| compound | method | activation energy from the adsorbed reactant [eV] |
|---|---|---|
| the reaction Ta((CH3)3CNH)(NH)* → Ta((CH3)3CNH2)N* on N-terminated ε-TaN(10-11) | RPBE//rev-vdW-DF2 | 1.53 |